First-principles data

Formula, Case, Method, Remark, ⁷¹Ga QCC (C_Q) [MHz], Asymmetry ηQ of the quadrupole coupling tensor
amorphous indium gallium zinc oxide with an atomic ratio of In:Ga:Zn = 1:2:1, "Ga atom (bonded to 5 O; 3.82 Å from the defect) at interstitial H (charge +1; as a hydroxyl; nearest metals Ga at 2.4 Å, Ga at 2.4 Å, Ga at 2.7 Å, Ga at 2.8 Å and Ga at 3.2 Å)", r²SCAN, such values missed their lab check; a learned potential made the glass; includes a lasting rearrangement of the glass, 16.5, 0.78
amorphous phase of InGaZnO4 (3 K/ps quench), "Ga atom (bonded to 4 O; 3.81 Å from the defect) at an O vacancy holding one H (charge -1; as H on metal; the missing O was bonded to 1 Ga and 2 Zn; nearest metals Ga at 1.8 Å, Zn at 2.0 Å, Zn at 2.7 Å, Ga at 3.0 Å and Ga at 3.3 Å)", r²SCAN, "such values missed their lab check; a learned potential made the glass; metals trap two of the electrons, and in HSE06 such forms are almost never as stable as charge +1; includes a lasting rearrangement of the glass", 19.4, 0.48